Simulation summary

vanadium(IV) oxybromide (VOBr2) (No. 71) by r²SCAN+U+rVV10 shifted to the HSE06 gap → refractive index na at 589 nm 4.25, refractive index along the b axis at 589 nm 2.40, real part of the refractive index for E ∥ c at 589 nm 2.81
CsGdZnSe3 (Cmcm) by r²SCAN+rVV10 shifted to the HSE06 gap → refractive index na at 589 nm 2.49, refractive index along the b axis at 589 nm 2.34, real part of the refractive index for E ∥ c at 589 nm 2.50